Calculated properties

Q: What does DFT (PBEsol) give for Ba₃Ag₃AuIn₂ in Cm ((100) in-plane biaxial strain of +0.5%)?
A: The calculated energy gap is 0.00 eV.

Task: estimate the evGW0@r2SCAN result for Ca₃Mg₂Cu₂P₄ in P-3m1.
Answer: calculated energy gap 1.07 eV

Task: estimate the DFT (PBEsol) result for In4Al3Sb4As3 in Imm2 (on the lattice of Ga4Al3Sb4As3).
Answer: calculated energy gap 0.62 eV

Q: What does DFT (PBEsol) give for Nb₁₆CuPt in Cmmm (biaxially strained by +2.4% in the (010) plane, cell otherwise fixed)?
A: The calculated energy gap is 0.00 eV.

Task: estimate the DFT (PBEsol) result for SiSe₂ in C2.
Answer: calculated energy gap 2.05 eV
As measured, SiSe2 (phase not stated) has a band gap of 2.4 eV.

Task: estimate the HSE06+D3 result for C₆HCl₂N₃O₆ in C2.
Answer: calculated energy gap 3.93 eV

Task: estimate the hybrid DFT (HSE06) result for CaPdO₃ in P6₃mc.
Answer: calculated energy gap 3.40 eV

Task: estimate the rev-vdW-DF2 result for ReWTe₄ in P-3m1.
Answer: calculated energy gap 0.00 eV

Task: estimate the SCAN+rVV10 result for Au₂Ag₃ in Immm.
Answer: calculated energy gap 0.00 eV

Task: estimate the PBE0 result for HfSnSe4 in P-3m1 (+1% biaxial strain in the (0001) plane).
Answer: calculated energy gap 1.80 eV

Q: What does PBEsol+DMFT give for D022 VPt₃ ((100) in-plane biaxial strain of -1.5%)?
A: The calculated energy gap is 0.00 eV.

Q: What does DFT (r2SCAN) give for SnO₂ in I4/m (strained +1.12% in shear between [100] and [001])?
A: The calculated energy gap is 2.57 eV.
Measurements on SnO2 (P42/mnm) find a band gap of 3.5 eV (n-type electrode).